Simulation summary

| Compound | System | Theory | Remark | Core-level C 1s binding energy (from the vacuum level of the adsorbate-free surface, calibrated to one measured line) [eV] |
|---|---|---|---|---|
| low-cristobalite SiO2 (101) facet terminated by single silanols at 4.9/nm² | C atom (in C3H7ClSi; bonded to 3 H and C) of the adsorbed product of the step O-Si(nPr)Cl2* + H → O-Si(nPr)Cl* + HCl (earlier: Si(nPr)Cl3 binds at O-H and loses Cl as HCl), adsorbate coverage of 0.61 per nm² | HSE06 ΔSCF on r2SCAN+rVV10 geometries | its lab check passed, but had no case like this; the product may have lower forms | 290.14 |